Simulation summary

At the GGA-PBEsol level, Ni3Sn2Sb2 (space group Cm) (-0.8% biaxial strain in the (001) plane) shows a DOS within ~0.2 eV of EF of 0.403 states/eV per atom, a total energy per atom referenced to zero strain of 1.363 meV atom⁻¹ and a direction-averaged in-plane stress σip (positive for tension) of -1.498 GPa.

At the PET-OMat-S (machine-learned potential) level, MoCrB8 (space group C2/m, monoclinic) shows a softest optical mode frequency at q = 0 (negative if unstable) of 228.5 1/cm.